DFT results

[r2SCAN+rVV10] (0001)-oriented wurtzite Al0.67Sc0.33N between shorted (111)-oriented iridium electrodes, 8 cation planes thick, ordered alloy with zigzag chains of the rarer cation, fcc Ir strained to fit the film, abrupt single-domain model, polarized from bottom to top, with one N vacancy in the outermost layer at the bottom interface, one per 55 Å², neutral cell, planes counted from the interface that the polarization points away from (remark: not checked against measurements): defect-induced band shift relative to the Fermi level in cation plane 1 = -0.29 eV, defect-induced band shift relative to the Fermi level in cation plane 2 = -0.11 eV, defect-induced band shift relative to the Fermi level in cation plane 3 = -0.04 eV, defect-induced band shift relative to the Fermi level in cation plane 4 = -0.03 eV, defect-induced band shift relative to the Fermi level in cation plane 5 = -0.04 eV, defect-induced band shift relative to the Fermi level in cation plane 6 = -0.03 eV